Task: estimate the r2SCAN meta-GGA result for interstitial Na adjacent to a B dopant on a Si site in α-quartz SiO₂ [P3₂21] (charge +1, C1 symmetry, local vibrational mode: the 4th highest of 4, in a phonon gap) (remark: its lab check passed, but had no case like this; may lie within the host's longitudinal optical band).
Answer: change in harmonic wavenumber when the defect's boron-11 atom is replaced by boron-10 6.7 1/cm

Q: What does r2SCAN meta-GGA give for interstitial O adjacent to interstitial N in diamond cubic Si [Fd3̄m] (charge -1, Cs symmetry, local vibrational mode: the 3rd highest of 5, mainly a stretch of Si-N)?
A: The ν_harm(¹⁵N) − ν_harm(¹⁴N) for isotopic substitution of the defect N is -20.1 1/cm and the Δω_harm (²⁸Si→³⁰Si, one Si at 1.75 Å from defect N) is -4.6 1/cm.

Task: estimate the r2SCAN meta-GGA result for a C interstitial adjacent to a B dopant on a Si site in 4H-SiC (4H polytype, charge 0, Cs symmetry, local vibrational mode: the 3rd highest of 5).
Answer: ¹²C→¹³C isotope shift of the harmonic frequency for the defect's C atom -21.2 1/cm

Task: estimate the r2SCAN meta-GGA result for interstitial N adjacent to interstitial N in m-HfO₂ (charge +4, Ci symmetry, local vibrational mode: the highest of 5, shared by the defect's N and N) (remark: its lab check passed, but had no case like this).
Answer: ¹⁴N → ¹⁵N isotope shift of the harmonic frequency with both defect N atoms substituted -28.7 1/cm